Computed values

trigonal ZnCdMgS3 (P3m1) / DFT (PBE) (remark: doubtful) / reciprocal of the direction-averaged inverse hole effective mass: 0.661 m₀